| formula | symmetry | functional | remark | mean electron mass [m_e] |
|---|---|---|---|---|
| Ga3Al4Sb7 | R3m | OFR2 | - | 0.05 |
| AgHgAlTe3 | Cm | TM | - | 0.07 |
| AuGaS2 | I-42d | TASK | - | 0.14 |
| BaSrZrPdO6 | F-43m | PBEsol | doubtful | 0.38 |
| Pb2HgS3 | Cmcm | TASK | - | 0.56 |
| Sc2InAlN4 | P4mm | r2SCAN | - | 0.31 |
| Rb2TeO2F4 | I4/m | PBEsol | - | 0.94 |
| La2PtO2 | I4/mmm | PBEsol | - | 0.38 |
| Ba4SnGe3O12 | P1 | r2SCAN | - | 0.55 |
| Mg2Ge4TeS2Se3 | Cm | TM | - | 0.22 |
| LiBeZrAu | F-43m | SCAN+rVV10 | - | 1.03 |
| ScGaAl2N4 | P2/m | PBEsol | - | 0.30 |
| Sr2LaRuO6 | R-3 | PBEsol | not the ground state; doubtful: the gap is so narrow that the bands may be inverted | 0.76 |
| FrTlIBr | P2/m | PBEsol | - | 0.41 |
| Cd2Si2AsSb3 | C2 | TASK | - | 0.08 |
| Sc3In3GaN7 | R3m | PBEsol | - | 0.41 |